[HSE06 hybrid DFT] monoclinic ZrO2, C_O-Hf_Zr complex (remark: the host may rearrange around C_O(+4)): binding energy (positive if they attract) (C_O(+4) + Hf_Zr(0) → C_O–Hf_Zr(+4)) = -0.02 eV
[r2SCAN meta-GGA] Hf3Ge (P42/n), V_Ge[0], Ge-rich chemical potentials: defect formation energy = 4.10 eV